{"compound": "GePb3C3Sn", "space_group": "Pmm2, No. 25", "system": "-2.25% uniaxial strain along [100], other dimensions held", "method": "LAK", "N(E) within ~0.2 eV of EF [states/eV per atom]": 0.163}
{"compound": "cubic barium titanate", "space_group": "Pm-3m, No. 221", "system": "+1.5% biaxial strain in the (110) plane, other dimensions held", "method": "PBEsol", "strain energy [meV per atom]": 7.014, "mean in-plane stress (negative in compression) [GPa]": 6.066}
{"compound": "Ga2AlSbAs2", "space_group": "P3m1, No. 156", "method": "PBE", "lattice parameter a [Å]": 4.183, "c lattice constant [Å]": 10.25, "calculated density [g/cm3]": 4.685, "⟨dNN⟩ [Å]": 2.517, "shortest Sb–neighbor distance in the first coordination shell [Å]": 2.620, "d_max from Sb to its first coordination shell [Å]": 2.683}
{"compound": "Sr2HfTiO6", "space_group": "Amm2", "system": "+0.75% biaxial strain in the (001) plane", "method": "LDA", "remark": "doubtful", "hole effective mass mh* harmonically averaged over directions [m_0]": 1.336}
{"compound": "Al2PAs", "space_group": "Pmn21", "method": "GFN1-xTB (tight binding)", "remark": "without LO-TO splitting", "highest optical phonon frequency at Γ [cm-1]": 406}
{"compound": "Al2Cu intermetallic", "space_group": "P4/mmm, No. 123", "method": "EAM (force field)", "ΔE relative to I4/mcm [meV per atom]": 200.4}
{"compound": "strontium copper manganese fluoride (SrCuMnF7)", "space_group": "C2, No. 5", "method": "PBE+U", "formation enthalpy [eV atom⁻¹]": -2.91}
{"compound": "scandium gallium tantalum oxide (ScGaTa2O8)", "space_group": "Imm2, No. 44", "system": "at 5 GPa", "method": "PET-OMat-S (machine-learned potential)", "average volume per atom [Å³/atom]": 11.4}
{"compound": "lanthanum cobalt aluminum arsenide (La2Co2AlAs)", "space_group": "P4mm, No. 99", "system": "+1.5% biaxial strain in the (001) plane", "method": "PBEsol", "magnetic moment per atom [μ_B/atom]": 0.18}
{"compound": "B5N3Sb2", "space_group": "R3m, No. 160", "method": "PBEsol", "calculated density [g/cm3]": 5.452, "⟨dNN⟩ [Å]": 1.804, "lattice parameter a [Å]": 2.742, "c lattice constant [Å]": 47.64, "⟨d⟩ from the Sb site to its 4 NNs [Å]": 2.632}
{"compound": "SnSSe", "space_group": "P-3m1, No. 164", "system": "+1.5% biaxial strain in the (0001) plane, other dimensions held", "method": "r2SCAN+rVV10", "hole effective mass mh* harmonically averaged over directions [m_0]": 0.671}
{"compound": "CuGaSiO4", "space_group": "I212121, No. 24", "system": "at 3 GPa", "method": "GLLB-SC", "electron effective mass m* [m_0]": 0.43}
{"compound": "hafnium tantalum tungsten carbide (HfTa2W2C5)", "space_group": "Imm2, No. 44", "system": "+2.4% uniaxial strain along [010]", "method": "r2SCAN", "lattice parameter a [Å]": 3.133, "b-axis length [Å]": 4.566, "c lattice constant [Å]": 15.68, "calculated density [g/cm3]": 14.34, "⟨dNN⟩ [Å]": 2.202, "shortest W–neighbor distance in the first coordination shell [Å]": 2.183}
{"compound": "ordered Ge0.5Si0.5O2", "space_group": "Cmmm, No. 65", "system": "+0.8% uniaxial strain along [100]", "method": "PBEsol", "average volume per atom [Å³/atom]": 8.7}
{"compound": "scandium indium aluminum oxide (ScIn2AlO6)", "space_group": "Cm, No. 8", "method": "LDA", "computed band-gap energy [eV]": 2.52}
{"compound": "lanthanum scandium titanium oxide (La2ScTiO6)", "space_group": "Fm-3m, No. 225", "method": "r2SCAN", "calculated density [g/cm3]": 6.075, "⟨dNN⟩ [Å]": 2.137, "lattice parameter a [Å]": 7.991, "⟨d⟩ from the Ti site to its 6 NNs [Å]": 1.953}